| crystal | symmetry | case | method | remark | ionization potential [eV] |
|---|---|---|---|---|---|
| ordered AgGe$_{0.5}$Si$_{0.5}$S$_{2}$(010) | Pmn2$_{1}$ | 12.8 Å film | TASK | - | 5.53 |
| ordered MoSSe$_{0.5}$Te$_{0.5}$ | Pm | 2D sheet, 3 layers | DFT-LDA | doubtful | 4.27 |